First-principles data

Task: estimate the PBEsol at r2SCAN's lattice result for a pair made of a H interstitial and a F-for-O substitution in monoclinic gallium sesquioxide (charge 0, at a 3-fold site of O, C1 symmetry, local vibrational mode: the 2nd highest of 3, mainly a stretch of Ga-H).
Answer: harmonic wavenumber 1255 cm-1

Task: estimate the ωB97M-V//ωB97X-D3(BJ) result for the gas-phase dissociative ionization e⁻ + NiCl2(thf) → NiCl(thf) + Cl⁺ + 2 e⁻ (thf: tetrahydrofuran) (remark: not checked against measurements; the double hybrid and the other functionals disagree).
Answer: thermochemical threshold energy at 0 K 16.36 eV

Task: estimate the a mean-field microkinetic model on r2SCAN+rVV10//rev-vdW-DF2 (worse than guessing on published processes) result for thermal ALD of Mo on Mo(321) from MoCl5, then B2H6 (doses: 10 Pa for 2 s then 100 Pa for 10 s, with 5 s purges) (remark: this model missed its lab check; every site acts as a step edge in the model; saturation is unsure, as dense layers rebuild the surface; no growth of Mo, with solid MoCl2 favoured; that may be false, as this functional puts deposition too far uphill).
Answer: net Mo growth per cycle (100 °C) 0.00 atoms/nm²

Task: estimate the TASK on r2SCAN geometries result for the intrinsic I_1 fault on the (0001) plane in germanium (P6₃/mmc) (periodic images 50 Å apart) (remark: not checked against measurements).
Answer: theoretical band gap without the fault 0.494 eV

Q: What does LDA give for a 5-layer stack of MoS2 in AbA CaC AcA BaB AbA stacking (site letters run upward through the stack, cations lowercase and anions uppercase) (remark: not checked against measurements)?
A: The theoretical band gap is 0.79 eV.

Q: What does LAK + Landauer transport give for solute O at the asymmetric Σ75 (3 4̄ 0)/(2 1̄1 10) interface between two CsCl-type RuAl grains misoriented by 52.2° (lowest-energy solute arrangement identified, 3.0 per nm²) (remark: the same calculation in r2SCAN missed its lab check on pure metals' clean boundaries)?
A: The specific resistance added to the clean boundary's is 0.285 fΩ m², the specific resistance is 1.70 fΩ m², the mean electron reflection probability (incident from the (3 -4 0) grain) is 69.6 %, the mean electron reflection probability (incident from the (2 -11 10) grain) is 69.8 % and the Landauer conductance per area is 0.4107 ×10¹⁵ S/m².

Q: What does HSE give for a F-for-O substitution in m-zirconium(IV) oxide (charge 0, spin 1/2, on the O site with 3 Zr at a mean 2.09 Å, about C1 symmetry, nucleus: Zr with 6 O at 2.09 to 2.29 Å and 1 F at 2.22 Å, with the most spin) (remark: hardly checked against measurements for such a metal; the orbital term is left out, and may be large; the isotropic part lacks core polarization)?
A: The axial ⁹¹Zr hyperfine coupling b (A∥ = a + 2b) is -10.9 MHz.

Task: estimate the GGA-PBEsol result for a 4-atom Al cluster on Ti(0001) (lowest form found, unreacted with the surface) (remark: the same calculation in r2SCAN+rVV10 missed its lab check; a larger cell may hold a lower, longer shape; the program warned about an electronic state; the slab's magnetism may be an artefact).
Answer: binding energy per atom against isolated adatoms (positive if bound) 0.24 eV, energy to detach one atom as an isolated adatom 0.35 eV, energy per atom relative to the bulk metal -0.36 eV, binding energy per atom against free atoms (positive if bound) 4.17 eV and energy to split into adsorbed clusters of 2 and 2 atoms 0.44 eV

Task: estimate the r²SCAN result for a pair made of a N interstitial and a N interstitial in monoclinic hafnium(IV) oxide (charge +4, Ci symmetry, local vibrational mode: the 2nd highest of 5, shared by the defect's N and N) (remark: its lab check passed, but had no case like this).
Answer: harmonic wavenumber 984 cm-1 and harmonic wavenumber (¹⁵N in place of ¹⁴N at both of the defect's N) 963 cm-1

Task: estimate the optB88-vdW//rev-vdW-DF2 result for the reaction Ni(dmap)2(g) + 1/2 Si2H6(g) → NiSi(s) + 2 CH3N(CH3)CH2C(CH3)O(g) + 5/2 H2(g) (dmap: 1-dimethylamino-2-propoxide) (remark: this method missed its lab check, putting depositions too far uphill).
Answer: electronic reaction energy 0.03 eV, reaction free energy with each gas at 1 bar (200 °C) -2.70 eV, reaction free energy with each gas at 1 bar (300 °C) -3.19 eV and reaction free energy with each gas at 1 bar (400 °C) -3.68 eV

Task: estimate the transition-state theory on rev-vdW-DF2//r2SCAN+rVV10 result for MoCl5 adsorbed on a full inhibitor layer of trichloro(propyl)silane (bound by Si(nPr)Cl3 + H* → SiC3H7Cl2* + HCl; 2.7 per nm²) on amorphous Al₂O₃ with 7.2 OH per 100 Å² of surface (A = 1.11 nm², P = 10 Pa) (remark: not checked against measurements; one patch of a glass that a learned potential made; the slab has a lower form; with estimated vibrations).
Answer: log10 of the equilibrium fractional coverage by the intact molecule, ignoring reactions (400 °C) -8.2

Q: What does r2SCAN+rVV10//rev-vdW-DF2 give for an adlayer of Cp on Ru/Si-terminated CsCl-type RuSi(110) (lateral cell area: 0.97 nm²) (remark: not checked against measurements)?
A: The mean formation energy per adsorbate (1.0 per nm², against CH4(g) and H2(g)) is 5.81 eV, the mean formation energy per adsorbate (2.1 per nm², against CH4(g) and H2(g)) is 5.74 eV, the mean formation energy per adsorbate (3.1 per nm², against CH4(g) and H2(g)) is 6.04 eV and the mean formation energy per adsorbate (4.1 per nm², against CH4(g) and H2(g)) is 6.20 eV.

Q: What does r2SCAN+rVV10 give for one Mo adatom on free-standing graphene with an isolated C vacancy at a biaxial tensile strain of 6% (TS for passing through the sheet)?
A: The distance from the sheet's mid-plane is 0.00 Å, the Bader charge of Mo is 1.25 e, the Hirshfeld moment of Mo is 1.92 μB, the net spin moment is 2 μB, the shortest Mo-C distance is 1.88 Å and the deformation energy of the sheet is 0.67 eV.

Task: estimate the ωB97X-D3(BJ) result for gaseous BH2(OH) (name: hydroxyborane).
Answer: Hirshfeld charge on the B atom 0.20 e, Hirshfeld charge on each lone H on the central B -0.06 e and Hirshfeld charge on the hydroxo ligand -0.07 e

Task: estimate the GGA-PBEsol result for interstitial H in ZnTe (F-43m) (in the lowest form on its migration path) (remark: a rival form or path lies close; not checked against measurements).
Answer: lowest principal value of the elastic dipole (positive if it expands the crystal) (charge -1, Fermi level at the valence band top) -0.8 eV, middle principal value of the elastic dipole (positive if it expands the crystal) (charge -1, Fermi level at the valence band top) 0.7 eV and highest principal value of the elastic dipole (positive if it expands the crystal) (charge -1, Fermi level at the valence band top) 1.4 eV

Q: What does RPBE//r2SCAN+rVV10 give for the reaction HCl(g) → Cl(surface) + 1/2 H2(g) on Cl-covered Pd(110) at a coverage of 9.3 Cl atoms/nm², starting from the clean surface (A = 0.86 nm² per surface cell) (remark: r2SCAN+rVV10 missed its lab check; a rebuilt layer, which a real surface needn't reach; its electronic state is in doubt; r2SCAN+rVV10's magnetism here may be an artefact)?
A: The mean reaction energy (from zero up to this coverage) is -0.10 eV.